First-principles data

HSE gives B19 TiAu (remark: doubtful: it includes the strain energy of another functional's geometry) an E$_{form}$ of -0.46 eV atom⁻¹.
GAM gives monoclinic BaBi$_2$As [C2/m, no. 12] (remark: doubtful: it includes the strain energy of another functional's geometry) an E$_{form}$ of -0.25 eV atom⁻¹.
r²SCAN gives monoclinic Ba$_4$Cu$_3$ [C2/m, no. 12] an E$_{form}$ of 0.06 eV atom⁻¹.
rMS-RPBEl gives rhombohedral InGa$_4$As$_2$Sb$_3$ [R3m, no. 160] (remark: doubtful: it includes the strain energy of another functional's geometry) an E$_{form}$ of -0.18 eV atom⁻¹.
r²SCAN predicts that PtOF2 [Pca21] (remark: doubtful: it includes the strain energy of another functional's geometry) has an E$_{form}$ of -1.09 eV atom⁻¹.
WC predicts that tetragonal Ba$_2$ScO$_4$ [I4/mmm, no. 139] (remark: doubtful: it includes the strain energy of another functional's geometry) has an E$_{form}$ of -2.99 eV atom⁻¹.
GGA-PBEsol gives hexagonal Ca$_2$AgAuAs$_2$ [P$\bar{6}$m2, no. 187] an E$_{form}$ of -0.82 eV atom⁻¹.
LDA gives orthorhombic Sc$_6$AlN$_7$ [Immm, no. 71] (remark: doubtful: it includes the strain energy of another functional's geometry) an E$_{form}$ of -2.42 eV atom⁻¹.
SevenNet-0 (machine-learned potential) gives orthorhombic PtSnS [Pca2$_1$, no. 29] an E$_{form}$ of -0.55 eV atom⁻¹.
r²SCAN predicts that cubic AgAuSn [F$\bar{4}$3m, no. 216] has an E$_{form}$ of -0.05 eV atom⁻¹.
BEEF-vdW predicts that monoclinic CaMgTaN$_3$ [P2$_1$/m, no. 11] (remark: doubtful: it includes the strain energy of another functional's geometry) has an E$_{form}$ of -1.11 eV atom⁻¹.
GGA-PBEsol gives rhombohedral TiV$_3$O$_6$ [R3, no. 146] (remark: doubtful) an E$_{form}$ of -2.55 eV atom⁻¹.